DFT results

a free-standing (100) film of 6 cation layers cut from non-polar orthorhombic (Pbcn) Hf0.5Zr0.5O2, indexed on a 4.9 × 5.7 × 5.2 Å cell, Hf and Zr in alternate planes, with 1 H2O taken up on each face per 30 Å² cell
functional: PBEsol on r²SCAN+rVV10 geometries
remark: the same calculation in r2SCAN+rVV10 missed its lab check
surface formation energy (mean of both faces, relative to the crystal and free H2O at 0 K): 0.85 J m⁻²
adsorption energy per H2O relative to the bare film (negative if favorable): -1.865 eV

freestanding ZrO2 membrane with (001) faces and 6 cation layers, derived from the tetragonal P42/nmc polymorph, orientation given for a 3.6 × 3.6 × 5.2 Å bulk cell, each surface carrying 2 adsorbed HF per 26 Å²
functional: PBEsol on r²SCAN+rVV10 geometries
remark: not checked against measurements; it may have no barrier to the lower form; only metastable
surface formation energy (mean of both faces, relative to the crystal and free HF at 0 K): -0.54 J m⁻²
E_form from bulk monoclinic P21/c and free molecular HF at 0 K: -65.0 meV per cation
adsorption energy per HF relative to the bare film (negative if favorable): -1.523 eV

substrate-free alpha-Al2O3 film (R-3c corundum) with (0001) orientation and 8 layers of cations, atomic oxygen chemisorbed as peroxide, 1 per side in each 20 Å² surface cell, axes of the 4.8 × 4.8 × 13.0 Å cell
functional: r²SCAN on r²SCAN+rVV10 geometries
remark: not checked against measurements
surface formation energy (mean of both faces, relative to the crystal and free O2 at 0 K): 2.59 J m⁻²
0 K formation energy E_f relative to bulk corundum (R-3c) and O2(g): 394.4 meV per cation
energy change on O2 uptake by the bare film to form peroxide, per oxygen atom added (negative if favored): 0.816 eV
absolute value of the vacuum-level discontinuity across the film: 0.00 eV

isolated slab with 6 metal-atom layers built from bulk antipolar Pbca HfO2 in the (100) orientation, orientation given for a 10.0 × 5.2 × 5.0 Å bulk cell, each surface carrying 2 adsorbed HF per 26 Å²
functional: r²SCAN on r²SCAN+rVV10 geometries
remark: not checked against measurements
surface formation energy (mean of both faces, relative to the crystal and free HF at 0 K): -0.93 J m⁻²
E_form from bulk monoclinic P21/c and free molecular HF at 0 K: -208.8 meV per cation
relative energy of the parent bulk polymorph, referenced to bulk monoclinic P21/c: 44.1 meV per cation
adsorption energy per HF relative to the bare film (negative if favorable): -2.492 eV

β-Ga2O3(001) slab in vacuum (6 cation layers, bulk space group C2/m), indexed using lattice parameters 12.2, 3.0 and 5.8 Å, 2×1 simulation cell, 2 HCl per 37 Å² added to each of the two surfaces
functional: PBEsol on r²SCAN+rVV10 geometries
remark: not checked against measurements
surface formation energy (mean of both faces, relative to the crystal and free HCl at 0 K): -0.45 J m⁻²
energy relative to the bulk β (C2/m) phase and free HCl at 0 K: -87.1 meV per cation
adsorption energy per HCl relative to the bare film (negative if favorable): -2.170 eV

Co1 Si1 (space group P213, cubic), (201) surface, outer planes as cut: Co/Co/Si/Si at depths of 0.0/0.2/0.3/0.6 Å
functional: r²SCAN+rVV10//rev-vdW-DF2
remark: not checked against measurements
surface formation energy: 2.87 J m⁻²

freestanding (110)-oriented rutile SnO2 (P42/mnm) film 4 cation layers thick, biaxial strain ε = -2%, bare surfaces
functional: r²SCAN on r²SCAN+rVV10 geometries
remark: not checked against measurements
surface formation energy (mean of both faces, relative to the equally strained crystal): 1.28 J m⁻²
energy relative to the bulk rutile (P42/mnm) phase without strain: 476.4 meV per cation
energy of the equally strained crystal that it was cut from relative to the bulk rutile (P42/mnm) phase without strain: 62.9 meV per cation
absolute value of the vacuum-level discontinuity across the film: 0.01 eV

freestanding (101)-oriented rutile TiO2 (P42/mnm) film 6 cation layers thick, unpassivated
functional: one-shot HSE06 on r²SCAN+rVV10 orbitals and geometries
remark: not checked against measurements
surface formation energy (mean of both faces): 1.10 J m⁻²

Al1 Ni1 (space group Pm-3m, cubic), (100) surface, outer planes as cut: Ni/Al/Ni/Al at depths of 0.0/1.4/2.9/4.3 Å
functional: RPBE//rev-vdW-DF2
remark: not checked against measurements
surface formation energy (at mid-range chemical potentials): 2.28 J m⁻²

Si2 Zr1 (space group Cmcm, orthorhombic), (011) surface, outer planes as cut: Zr/Si/Si/Zr at depths of 0.0/0.2/0.6/0.8 Å, axes: 3.7 × 14.8 × 3.7 Å
functional: RPBE//rev-vdW-DF2
remark: not checked against measurements
surface formation energy (at mid-range chemical potentials): 1.60 J m⁻²

Mo5Si3 (space group I4/mcm), (110) surface, outer planes as cut: Si2/Mo2/Si/Mo2 at depths of 0.0/1.0/1.1/2.1 Å, axes: 9.7 × 9.7 × 4.9 Å
functional: r²SCAN+rVV10//rev-vdW-DF2
remark: not checked against measurements
surface formation energy (at mid-range chemical potentials): 2.44 J m⁻²

Cu (space group Fm-3m, cubic), (775) surface, non-reconstructed, misoriented from the (111) plane
functional: r²SCAN+rVV10 on rescaled PBEsol geometries
remark: not checked against measurements
surface formation energy: 1.94 J m⁻²
experimental value: Cu (Fm-3m): mean surface energy 1.75 J/m² (in ultra high vacuum or helium)

Ir1 Si1 (space group Pnma, orthorhombic), (111) surface, outer planes as cut: Ir/Ir/Si/Ir at depths of 0.0/0.2/1.1/1.3 Å, axes: 5.6 × 3.3 × 6.3 Å
functional: rev-vdW-DF2
remark: not checked against measurements
surface formation energy (at mid-range chemical potentials): 2.39 J m⁻²
surface formation energy (Si-poor limit): 2.26 J m⁻²
surface formation energy (Si-rich limit): 2.53 J m⁻²

Ta (space group Im-3m, cubic), (110) surface, non-reconstructed
functional: r²SCAN+rVV10 on rescaled PBEsol geometries
remark: not checked against measurements
surface formation energy: 2.81 J m⁻²
experimental value: Ta (Im-3m): mean surface energy 2.5 J/m² (solid at melting point)

Ru (space group P63/mmc), (1 1 -2 11) surface, unreconstructed, vicinal to (0001)
functional: LDA on rescaled PBEsol geometries
remark: not checked against measurements
surface formation energy: 3.64 J m⁻²

Ni1 Si1 (space group Pnma, orthorhombic), (101) surface, outer planes as cut: Ni/Ni/Si/Si at depths of 0.0/0.1/0.2/0.8 Å, axes: 5.2 × 3.4 × 5.6 Å
functional: RPBE//rev-vdW-DF2
remark: not checked against measurements
surface formation energy: 1.63 J m⁻²

(11-20)-cut slab of B4 (wurtzite, P63mc) GaN with 10 cationic layers and vacuum on both sides, 1 H2O adsorbed on each surface per 29 Å² cell
functional: one-shot HSE06 on r²SCAN+rVV10 orbitals and geometries
remark: the same calculation in r2SCAN+rVV10 missed its lab check
surface formation energy (mean of both faces, relative to the crystal and free H2O at 0 K): 0.79 J m⁻²
adsorption energy per H2O relative to the bare film (negative if favorable): -1.937 eV

Si2 Ti1 (space group Fddd, orthorhombic), (011) surface, outer planes as cut: Ti2/Si2/Si2/Ti2 at depths of 0.0/1.0/2.0/3.0 Å, axes: 4.8 × 8.3 × 8.5 Å
functional: optB88-vdW//rev-vdW-DF2
remark: not checked against measurements; in this method the crystal is unstable against its neighbouring phases
surface formation energy (at mid-range chemical potentials): 2.70 J m⁻²

Al3 Zr1 (space group I4/mmm, tetragonal), (001) surface, outer planes as cut: Al/Zr/Al2/Zr at depths of 0.0/0.1/2.2/4.2 Å, axes: 4.0 × 4.0 × 17.3 Å
functional: RPBE//rev-vdW-DF2
remark: not checked against measurements
surface formation energy (at mid-range chemical potentials): 1.60 J m⁻²

freestanding (101)-oriented rutile GeO2 (P42/mnm) film 6 cation layers thick, biaxial strain ε = -2%, bare surfaces
functional: LDA on r²SCAN+rVV10 geometries
remark: not checked against measurements
surface formation energy (mean of both faces, relative to the equally strained crystal): 1.88 J m⁻²
energy relative to the bulk rutile (P42/mnm) phase without strain: 451.6 meV per cation
energy of the equally strained crystal that it was cut from relative to the bulk rutile (P42/mnm) phase without strain: 16.7 meV per cation
absolute value of the vacuum-level discontinuity across the film: 0.00 eV

(11-20)-cut slab of B4 (wurtzite, P63mc) ZnO with 11 cationic layers and vacuum on both sides, unpassivated
functional: r²SCAN+rVV10
remark: not checked against measurements
surface formation energy (mean of both faces): 1.35 J m⁻²
E_rel (ref. bulk WZ, P63mc): 222.9 meV per cation
absolute value of the vacuum-level discontinuity across the film: 0.00 eV

Al3 Ta1 (space group I4/mmm, tetragonal), (102) surface, axes: 3.8 × 3.8 × 8.6 Å
functional: optB88-vdW//rev-vdW-DF2
remark: not checked against measurements
surface formation energy: 2.20 J m⁻²

Al2 Pt1 (space group Fm-3m, cubic), (111) surface, outer planes as cut: Pt/Al/Al/Pt at depths of 0.0/0.9/2.6/3.4 Å
functional: rev-vdW-DF2
remark: not checked against measurements
surface formation energy (at mid-range chemical potentials): 2.28 J m⁻²
surface formation energy (Al-poor limit): 2.09 J m⁻²
surface formation energy (Al-rich limit): 2.47 J m⁻²

Hf1 Si1 (space group Pnma, orthorhombic), (210) surface, outer planes as cut: Hf2/Hf2/Si2/Si2 at depths of 0.0/0.5/0.7/2.4 Å, axes: 6.9 × 3.8 × 5.2 Å
functional: rev-vdW-DF2
remark: not checked against measurements
surface formation energy (at mid-range chemical potentials): 3.01 J m⁻²
surface formation energy (Si-poor limit): 2.77 J m⁻²
surface formation energy (Si-rich limit): 3.25 J m⁻²